* Rb<sub>2</sub>Na<sub>2</sub>MgZn<sub>3</sub>As<sub>4</sub> in Fmm2, No. 42, at a pressure of 1.5 GPa: r2SCAN+D3(BJ) V/N 23.2 Å3/atom
* LaPdGa<sub>2</sub>Al<sub>4</sub> in P4/mmm, No. 123: r2SCAN phonon-limited in-plane resistivity ρ<sub>ab</sub> at 300 K 13.79 μΩ·cm, phonon-limited resistivity along the c axis at 300 K 23.54 μΩ·cm, electron-phonon coupling constant λ 0.247, 300 K electron mean free path 16.64 nm
* Ag<sub>2</sub>In in C2/c, No. 15: PBEsol V/N 18.3 Å3/atom
* LaNiSb<sub>2</sub> in P4/nmm, No. 129, +1% (110) biaxial strain, out-of-plane dimension fixed: r2SCAN near-Fermi-level density of states (DOS, window half-width ≈ 0.2 eV) 0.628 states/eV per atom, strain energy per atom 2.403 meV/atom, mean in-plane normal stress in the tension-positive convention 1.532 GPa
* MnOsSi4 in P4/mmm: PBEsol+DMFT largest lasting magnetic moment of any d shell in the paramagnetic regime 0.293 μ_B, maximum short-time (τ = 0) d-shell moment 1.789 μ_B, quasiparticle mass enhancement 1.260
* Fe<sub>2</sub>Pd<sub>2</sub>Al in R-3m, No. 166, in the Fe<sub>2</sub>Co<sub>2</sub>Al lattice: PBEsol+SOC magnetization M 0.99 μB per atom
* MgPbZnSe<sub>3</sub> in P3m1, No. 156: PBEsol (remark: doubtful: the cell is unstable against strain in DFT) C<sub>11</sub> 34.55 GPa, C<sub>12</sub> 59.36 GPa, C<sub>13</sub> 30.05 GPa, C<sub>33</sub> 79.16 GPa, C<sub>44</sub> -111.7 GPa
* HgZn<sub>4</sub>Te<sub>5</sub> in I-4, No. 82: r2SCAN Debye temperature (elastic) 205.4 K